Within r2SCAN+rVV10, one HCl molecule in non-crystalline SiO2 (solute at rest in its lowest-energy site in one amorphous cell, centred 3.31 Å from the nearest atom of the solute-free host, minimum solute–host separation r(H–O) = 2.06 Å) (remark: a learned potential made the glass) is found to have a highest harmonic vibrational wavenumber of the guest in the rigid glass of 2780 cm⁻¹, a 2nd highest harmonic normal-mode frequency of the gas species with the glass network fixed of 420 cm⁻¹, a 3rd highest guest harmonic frequency in the frozen-host approximation of 280 cm⁻¹, a 4th highest harmonic normal-mode frequency of the gas species with the glass network fixed of 70 cm⁻¹, a 5th highest harmonic normal-mode frequency of the gas species with the glass network fixed of 40 cm⁻¹ and a 6th highest harmonic normal-mode frequency of the gas species with the glass network fixed of 40 cm⁻¹. Within r2SCAN+rVV10, one H2O molecule in organosilicate glass (SiCOH) with two methyl groups to three Si (modelled as Si27C18O45H54) (at one cell's lowest site, centred 2.92 Å from the nearest atom of the undisturbed glass, closest contact H to O 2.07 Å, at rest) (remark: the glass is a bond-switching model) is found to have a highest harmonic vibrational wavenumber of the guest in the rigid glass of 3800 cm⁻¹, a 2nd highest harmonic normal-mode frequency of the gas species with the glass network fixed of 3700 cm⁻¹, a 3rd highest guest harmonic frequency in the frozen-host approximation of 1590 cm⁻¹, a 4th highest harmonic normal-mode frequency of the gas species with the glass network fixed of 460 cm⁻¹, a 5th highest harmonic normal-mode frequency of the gas species with the glass network fixed of 400 cm⁻¹ and a 6th highest harmonic normal-mode frequency of the gas species with the glass network fixed of 320 cm⁻¹. One CH4 molecule in H-free a-SiO_xC_y with 9 at.% C (cell composition Si42C10O64) (transition state with closest guest–host pair H···O at 2.21 Å, in one cell's bottleneck, bounded by a ring of 9 Si plus 9 O and centred 2.44 Å from the nearest atom of the glass without the guest) was studied in r2SCAN+rVV10 (remark: the glass is a bond-switching model), where its 7th highest harmonic normal-mode frequency of the gas species with the glass network fixed equals 1360 cm⁻¹, its 8th highest harmonic normal-mode frequency of the gas species with the glass network fixed equals 1350 cm⁻¹, its 9th highest harmonic normal-mode frequency of the gas species with the glass network fixed equals 1320 cm⁻¹, its 10th highest harmonic normal-mode frequency of the gas species with the glass network fixed equals 550 cm⁻¹, its 11th highest harmonic normal-mode frequency of the gas species with the glass network fixed equals 340 cm⁻¹ and its 12th highest harmonic normal-mode frequency of the gas species with the glass network fixed equals 340 cm⁻¹.